HSE06+D3 gives Lu$_{2}$SiBr$_{2}$ (P$\bar{3}$m1) a volume of 26 Å³/atom.
r2SCAN predicts that OsRu$_{2}$YB$_{2}$ (Cmmm) has a volume of 13 Å³/atom.